Computed values

With r²SCAN+rVV10, we obtain for a shorted thin-film capacitor of wurtzite-structured AlN(0001) with Ti-terminated TiN(111) as top and bottom electrodes (8 cation planes thick, rock-salt TiN strained to fit the film, abrupt single-domain model, with 1 N added for each outermost cation at its top interface, polarized away from the top interface) (remark: not checked against measurements; an electrode reconstructed) a ratio of the out-of-plane polarization in the middle of the film to that of the bulk of 97 %.
Calculations on a shorted capacitor of polar (Pca21) Hf0.5Zr0.5O2 (001) between Ta-ended TaN(111) electrodes (8 cation planes thick, ordered alloy, rock-salt TaN strained to fit the film, abrupt single-domain model, polarization counted from cubic fluorite, with 1/2 N added for each outermost cation at its top interface, polarized toward the top interface) with r²SCAN+rVV10 (remark: not checked against measurements; an electrode reconstructed; the film became distorted at an interface) yield a ratio of the out-of-plane polarization in the middle of the film to that of the bulk of 100 %.
With r²SCAN+rVV10, we obtain for a shorted capacitor of polar (Pca21) Hf0.5Zr0.5O2 (001) between W(110) electrodes (8 cation planes thick, ordered alloy, bcc W strained to fit the film, abrupt single-domain model, polarization counted from cubic fluorite, with Mo in place of the metal of the electrode's first plane at its top interface, polarized toward the top interface) (remark: not checked against measurements) a ratio of the out-of-plane polarization in the middle of the film to that of the bulk of 100 %.
With r²SCAN+rVV10, we obtain for a shorted thin-film capacitor of wurtzite-structured Ga₀.₆₇Sc₀.₃₃N(0001) with N-terminated ZrN(111) as top and bottom electrodes (8 cation planes thick, ordered alloy with zigzag chains of the rarer cation, rock-salt ZrN strained to fit the film, abrupt single-domain model) (remark: not checked against measurements; an electrode reconstructed) a ratio of the out-of-plane polarization in the middle of the film to that of the bulk of 95 %.